We ran GGA-PBEsol on Sn4S5Se3 (Cm) (-1.5% biaxial strain in the (001) plane, other dimensions held) (remark: doubtful) and found that its hole effective mass (harmonic mean over directions) is 0.536 m_e.
We ran PBE+D3(BJ) on Mg$_{3}$SSe$_{2}$ (Cmc2$_{1}$) and found that its hole effective mass (harmonic mean over directions) is 0.527 m_e.
We ran PBE+D3(BJ) on MoSSe (P$\bar{6}$m2) (biaxially strained by +2% in the (0001) plane) and found that its hole effective mass (harmonic mean over directions) is 0.697 m_e, its strain energy per atom is 10.72 meV/atom and its mean biaxial stress (tension positive) is 4.676 GPa.
When Cd2Zn5S6Se (R3m) is calculated with GGA-PBE, the hole effective mass (harmonic mean over directions) is 0.429 m_e.
When CdCl$_{2}$Cs$_{2}$F$_{2}$ (P4/mmm) is calculated with r2SCAN+D3(BJ), the hole effective mass (harmonic mean over directions) is 1.156 m_e.
When MgZn3S4 (Cm) is calculated with PBE+D3(BJ), the hole effective mass (harmonic mean over directions) is 0.522 m_e.
We ran GGA-PBEsol on anhydrite (CaO$_{4}$S) (remark: doubtful) and found that its hole effective mass (harmonic mean over directions) is 3.580 m_e.
When Mg2SiO4 (P-3m1) (+2% uniaxial strain along [0001]) is calculated with PBE+D3(BJ), the hole effective mass (harmonic mean over directions) is 3.617 m_e.
When AlCs$_{2}$F$_{6}$Na (Fm$\bar{3}$m) is calculated with AM05 (remark: doubtful), the hole effective mass (harmonic mean over directions) is 3.122 m_e.
When Ba$_{2}$BiNbO$_{6}$ (Amm2) is calculated with r2SCAN+rVV10, the hole effective mass (harmonic mean over directions) is 0.274 m_e.
We ran optB88-vdW on I$_{4}$PbSn (R$\bar{3}$m) (+1.5% biaxial strain parallel to (0001), zero out-of-plane strain) and found that its hole effective mass (harmonic mean over directions) is 1.070 m_e, its strain energy per atom is 2.130 meV/atom and its mean biaxial stress (tension positive) is 0.501 GPa.
When ordered Mg$_{1.5}$Zn$_{0.5}$SnO$_{4}$ (R$\bar{3}$m) is calculated with GGA-PBEsol (remark: doubtful), the hole effective mass (harmonic mean over directions) is 1.868 m_e.
When Ba$_{2}$O$_{6}$SnTi (P4/mmm) (biaxially strained by +1% in the (110) plane) is calculated with r²SCAN (remark: doubtful), the hole effective mass (harmonic mean over directions) is 1.198 m_e.
We ran GFN1-xTB (tight binding) on a two-dimensional (2D) nanosheet of ordered W$_{0.5}$Mo$_{0.5}$S$_{1.75}$Se$_{0.25}$ (biaxial strain ε$_{∥}$ = +1%) and found that its hole effective mass (harmonic mean over directions) is 1.132 m_e, its strain energy per atom is 2.264 meV/atom and its average in-plane stress σ$_{2D}$ (+ tensile, − compressive) is 1.161 N/m.
When ordered ZnS$_{0.2}$Se$_{0.6}$Te$_{0.2}$ (Imm2) is calculated with GGA-PBEsol, the hole effective mass (harmonic mean over directions) is 0.244 m_e.
We ran DFT-LDA on CdNa$_{2}$Se$_{2}$ (Ibam) and found that its hole effective mass (harmonic mean over directions) is 0.392 m_e.
We ran vdW-DF2 on ordered In$_{0.5}$Ga$_{0.25}$Al$_{0.25}$P (R3m) (ε_[11$\bar{2}$0] = +1.2%, uniaxial) and found that its hole effective mass (harmonic mean over directions) is 0.192 m_e.
When MgTe (P6$_{3}$mc) is calculated with LAK, the hole effective mass (harmonic mean over directions) is 0.528 m_e.
We ran GGA-PBEsol on ε-Lu$_{2}$S$_{3}$ and found that its hole effective mass (harmonic mean over directions) is 0.482 m_e.
When hexagonal BN (ε_[0001] = +1.5%, uniaxial) is calculated with non-SCC DFTB+LJ (tight binding) (remark: doubtful), the hole effective mass (harmonic mean over directions) is 0.956 m_e.
We ran r²SCAN on Al$_{3}$B$_{5}$N$_{8}$ (Imm2) (P = 1.5 GPa) (remark: doubtful) and found that its hole effective mass (harmonic mean over directions) is 1.496 m_e.
When theta-Al$_{2}$O$_{3}$ (biaxially strained by -3% in the (001) plane) is calculated with r²SCAN, the hole effective mass (harmonic mean over directions) is 3.817 m_e, the strain energy per atom is 22.37 meV/atom and the mean biaxial stress (tension positive) is -12.31 GPa.
When La2ScAlO6 (I4/m) (+2% uniaxial strain along [100]) is calculated with GGA-PBEsol, the hole effective mass (harmonic mean over directions) is 1.032 m_e, the strain energy per atom is 3.286 meV/atom and the σ (uniaxial, tension positive) is 4.613 GPa.
We ran r²SCAN on GeSn3S5Se3 (Pm) (+0.8% biaxial strain in the (001) plane) (remark: doubtful: the k-points may have missed a band edge, or a crossing of bands) and found that its hole effective mass (harmonic mean over directions) is 0.687 m_e.
When ordered W$_{0.25}$Mo$_{0.75}$S$_{2}$ (Pmm2) is calculated with GFN1-xTB (tight binding) (remark: doubtful: it relaxed to a cell whose proportions differ from the given one's by over 8%), the hole effective mass (harmonic mean over directions) is 0.942 m_e.
When ordered SrHf$_{0.5}$Ti$_{0.5}$O$_{3}$ (Amm2) (ε_[010] = -3%, uniaxial) is calculated with GGA-PBE (remark: doubtful), the hole effective mass (harmonic mean over directions) is 1.520 m_e.
When HfZrO4 (P21/m) (-0.5% uniaxial strain along [100]) is calculated with GGA-PBEsol (remark: doubtful), the hole effective mass (harmonic mean over directions) is 1.814 m_e.
We ran GGA-PBE on B$_{3}$InO$_{6}$ (C2) and found that its hole effective mass (harmonic mean over directions) is 2.722 m_e, its Hill-averaged shear modulus G$_{H}$ is 21.75 GPa and its VRH Young's modulus is 60.40 GPa.
We ran DFT-LDA on niningerite (MgS) and found that its hole effective mass (harmonic mean over directions) is 0.491 m_e.
We ran GGA-PBEsol on ordered HfGe$_{0.5}$Si$_{0.5}$O$_{4}$ (I$\bar{4}$) (+2.4% biaxial strain parallel to (110), zero out-of-plane strain) (remark: doubtful) and found that its hole effective mass (harmonic mean over directions) is 1.465 m_e and its strain energy per atom is 17.41 meV/atom.
We ran optB88-vdW on rhombohedral Ba$_{2}$BiO$_{6}$Ta (ε_[0001] = +2%, uniaxial) and found that its hole effective mass (harmonic mean over directions) is 0.436 m_e, its strain energy per atom is 2.596 meV/atom and its σ (uniaxial, tension positive) is 2.478 GPa.
When WMo3S4Se4 (P3m1) (-1% biaxial strain in the (0001) plane) is calculated with GFN1-xTB (tight binding) (remark: doubtful: it relaxed to a cell whose proportions differ from the given one's by over 8%), the hole effective mass (harmonic mean over directions) is 1.284 m_e, the strain energy per atom is 2.159 meV/atom and the mean biaxial stress (tension positive) is -1.887 GPa.